r2SCAN meta-GGA gives CuF [#152] a net magnetic moment of 0.00 μB/atom.